With HSE06, we obtain for a (010)-oriented monoclinic In5P2As2Sb surface (space group Cm, monoclinic) (6.5 Å film) an EA of 4.31 eV.
With HSE12s, we obtain for a two-dimensional (2D) nanosheet of monoclinic W2SeTe3 (space group P21/m, monoclinic) (1 layer) (remark: doubtful) an EA of 3.76 eV.
Calculations on a film, in (11-20) orientation, of SrGeF (about 8 Å thick (on the ordered crystal's own axes), with Si for the outermost Ge) with rMS-RPBEl yield an EA of 2.65 eV.
With HSE06, we obtain for a (11-20)-oriented trigonal Ba2H3I surface (space group P-3m1, trigonal) (4.4 Å film) an EA of 1.08 eV.
Calculations on the (100) surface of SrInN (space group P4/nmm) (5.8 Å film) with vdW-DF2 yield an EA of 3.17 eV.
Calculations on a (100)-oriented tetragonal Hg5SeTe4 surface (space group I-4, tetragonal) (15.3 Å film) with HSE06 yield an EA of 4.28 eV.
With vdW-DF-C09, we obtain for the (110) surface of TiO2-II (space group Pbcn) (10.5 Å film) an EA of 4.50 eV. When TiO2 (phase not stated) is measured, the electron affinity is 4.8 eV (single crystal, (110) face, derived from measured work function minus bulk Fermi level depth, UPS and conductivity).
With HSE06, we obtain for a neutral vanadium-on-bromine antisite defect (next to 3 V) in a sheet of V2CdBr6 (27-atom cell) (remark: not the ground state; doubtful) an EA of 3.56 eV.
Calculations on a (010)-oriented monoclinic MgCd2STe2 surface (space group Cm, monoclinic) (6.6 Å film) with r²SCAN+D3(BJ)-ATM yield an EA of 3.46 eV.
With HSE06, we obtain for a (010)-oriented monoclinic Mg2CdO3 surface (space group Cc, monoclinic) (5.0 Å film) an EA of 2.95 eV.
With HSE06, we obtain for a (11-20)-oriented rhombohedral Ga3AlN4 surface (space group R3m, rhombohedral) (4.7 Å film) an EA of 3.62 eV.
Calculations on the (100) surface of CdZn4S4Se (space group I-4m2) (3.9 Å film) with HSE06 yield an EA of 3.11 eV.
With PBEsol, we obtain for a (11-20)-oriented trigonal SrBi2O6 surface (space group P-31m, trigonal) (8.4 Å film) an EA of 6.22 eV.
Calculations on the (010) surface of SrZrSe3 (space group Pnma) (5.9 Å film) with HSE06 yield an EA of 4.13 eV.
Calculations on a (010)-oriented monoclinic Ca2AlBiO6 surface (space group P21/c, monoclinic) (8.4 Å film) with r2SCAN yield an EA of 5.21 eV.
With PBEsol, we obtain for a (001)-oriented tetragonal SrCo4Ge6 surface (space group I-42m, tetragonal) (8.5 Å film) an EA of 4.32 eV.
Calculations on the (11-20) face of hexagonal lead sulfide (PbS) (space group P63/mmc, hexagonal) (8.1 Å film) with HSE06 yield an EA of 3.30 eV. As measured, PbS (Fm-3m) has an electron affinity of 4.6 eV (300 K).
With HSEsol, we obtain for the (110) surface of Cs2NaCrF6 (space group Fm-3m) (9.2 Å film) an EA of 1.70 eV.
Calculations on a two-dimensional (2D) nanosheet of monoclinic SnGeBi4Te8 (space group P2/m, monoclinic) (1 layer) with LDA yield an EA of 4.48 eV.
With PBEsol+D3, we obtain for the (100) face of monoclinic rubidium tin trichloride (RbSnCl3) (space group P21/m, monoclinic) (11.0 Å film) an EA of 2.42 eV.
Calculations on a (100)-oriented tetragonal ZrSnO4 surface (space group I-4m2, tetragonal) (5.9 Å film) with HSE06 yield an EA of 3.23 eV.
With WC, we obtain for a (010)-oriented monoclinic RbSb surface (space group P21/c, monoclinic) (10.7 Å film) an EA of 2.42 eV.
Calculations on a (11-20)-oriented hexagonal Hf2N2Se surface (space group P63/mmc, hexagonal) (3.6 Å film) with r2SCAN yield an EA of 4.34 eV.
Calculations on a (010)-oriented triclinic Pb2CdS2Se surface (space group P1, triclinic) (4.2 Å film) with r²SCAN+rVV10 yield an EA of 3.30 eV.
Calculations on an antimony substitutional on niobium (Sb_Nb) in a sheet of niobium oxide dibromide (NbOBr2) (1 in 8) with PBEsol yield an EA of 4.96 eV.
With HSE06, we obtain for a (100)-oriented barite-type barium chromate surface (13.5 Å film) an EA of 2.54 eV.
Calculations on the (100) surface of BaMgBiH (space group P4/nmm) (9.4 Å film) with EV93 yield an EA of 1.90 eV.
Calculations on a (11-20)-oriented hexagonal SrHSBr surface (space group P63mc, hexagonal) (4.7 Å film) with r2SCAN yield an EA of 2.23 eV.
With HSE06, we obtain for a bromine substitutional on iodine (Br_I) (site 2 of 2) in a sheet of Bi2STeI2 (1 in 12) (remark: doubtful) an EA of 4.66 eV.
Calculations on the (010) face of monoclinic tribarium tungstate (Ba3WO6) (space group C2/m, monoclinic) (9.1 Å film) with PBEsol yield an EA of 2.81 eV.
Calculations on a sheet of InGaSTe (space group R3m) (3 layers) with r²SCAN+D3(BJ)-ATM+SOC (remark: doubtful) yield an EA of 5.43 eV.
Calculations on a neutral S vacancy (site 3 of 5) in a sheet of Sn2PtS5Se (27-atom cell) with HSE12 (remark: doubtful) yield an EA of 4.20 eV.